We ran PET-OMAD-S (machine-learned potential) on trigonal C4 Hf1 Si1 V2 (P3m1) (under 8 GPa) and found that its atomic volume is 11.4 Å3/atom. We ran LDA on monoclinic Ru1 Se4 (C2/m) and found that its D(E) averaged from about 0.2 eV below to about 0.2 eV above EF is 0.330 states/eV per atom. When Ga4AlN2As3 (R3m) (at 10 GPa) is calculated with PBEsol, the atomic volume is 16.1 Å3/atom. We ran PET-MAD-S 1.6 (machine-learned potential) on orthorhombic B4 Nb1 Ti2 (Immm) and found that its lowest ω_opt(Γ) (< 0 if imaginary) is 223.4 cm-1. When rhombohedral Cr3 Cu2 S8 Ta1 (R-3m) is calculated with LDA (remark: not the ground state), the magnetic moment is 0.62 Bohr magnetons per atom. When rhombohedral As1 Cl6 Cs1 (R-3m) is calculated with HSE06, the computed minimum vertical band gap is 2.557 eV. We ran r2SCAN on monoclinic Fe1 P6 Pt1 (C2/m) and found that its atomic volume is 15.4 Å3/atom. When monoclinic Al8 As1 N4 P3 (Cm) (+1.5% uniaxial strain parallel to [010]) is calculated with r2SCAN, the E_strained − E_unstrained is 2.092 meV per atom and the tension-positive uniaxial stress is 3.001 GPa. When tetragonal Cu4 Hf1 In4 Pd4 Ti2 Zr1 (I-42m) is calculated with PET-OMat-S (machine-learned potential) (remark: without LO-TO splitting), the highest phonon wavenumber at q = 0 (without LO–TO splitting) is 213 cm-1. When tetragonal Pt6 Ti1 Y1 (P4/mmm) is calculated with HSE06, the atomic volume is 16.0 Å3/atom. We ran HSE12 on tetragonal W1 Zr8 (I4/mmm) (-1% (001) biaxial strain) and found that its computed E_gap is 0.00 eV. When monoclinic C2H10BN (P2_1/c) is calculated with AK13 (remark: doubtful), the hole effective mass mh* harmonically averaged over directions is 4.234 m_0. We ran optB88-vdW on BaSr2ZnTe4 (P2/m) and found that its hole effective mass mh* harmonically averaged over directions is 0.273 m_0. When tetragonal Cd2 Ge1 Se4 (I-42m) is calculated with rev-vdW-DF2 (remark: doubtful: it includes the strain energy of another functional's geometry), the total-energy difference E − E_Aem2 is -41.62 meV per atom. We ran PBEsol+DMFT on corundum-type V2O3 (R-3c) and found that its maximum dynamically screened moment of a d shell in the paramagnetic state is 1.636 μ_B, its largest instantaneous d-shell magnetic moment is 2.064 μ_B and its quasiparticle mass enhancement is 4.990. When tetragonal Al1 O2 S1 Y1 (P4mm) is calculated with HSE06, the formation energy is -2.98 eV/atom.